Simulation summary

Si, substitutional lithium (Li_Si), charge -1, 2 unpaired electrons; HSE06 (remark: rough, as its electronic state depends on the k-points; rough, as an atom is too loosely held to be harmonic); spring constant for stretching between lithium and the closest silicon atom: 3.9 eV/Å²; radial force constant kr between Li and each of the 2nd to 4th closest neighbouring Si atoms: 3.3 eV/Å²